[GFN1-xTB (tight binding)] monoclinic CoTi2S4 (C2/m), under 6 GPa (remark: doubtful: it relaxed to a cell whose proportions differ from the given one's by over 8%): calculated bandgap = 0.00 eV
[HSE06 hybrid DFT] tetragonal Ru2Co2Ag (I4mm), in the unit cell of Ru2Co2Cu (remark: doubtful: it relaxed to a cell whose proportions differ from the given one's by over 8%): calculated bandgap = 0.00 eV
[HSE06 hybrid DFT] tetragonal La4SnSe3 (I4/mmm): calculated bandgap = 0.00 eV
[BEEF-vdW] monoclinic Hf5TiC4N2 (C2/m): calculated bandgap = 0.00 eV
[MS2] ZrRuFeSn (F-43m): calculated bandgap = 0.61 eV
[DFT-LDA] hexagonal CaInSn (P63/mmc): calculated bandgap = 0.00 eV
[HSE06 hybrid DFT] monoclinic CuCdGaS3 (Cm), P1 configuration, 57% heteroatomic pairs: calculated bandgap = 1.51 eV
[SCAN+rVV10] orthorhombic MnSn6 (Cmcm): calculated bandgap = 0.00 eV
[DFT-LDA] Ga3AlPSb3 (R3m), +1% biaxial strain in the (0001) plane, other dimensions held: calculated bandgap = 0.00 eV
[HSE06 hybrid DFT] VTe2 (P-6m2): calculated bandgap = 0.48 eV
[r2SCAN50] monoclinic Hf3PtS2Se6 (P2/m), uniaxially strained by -0.5% along [010]: calculated bandgap = 3.07 eV
[r2SCAN+rVV10] Mo2AlN (P63/mmc): calculated bandgap = 0.00 eV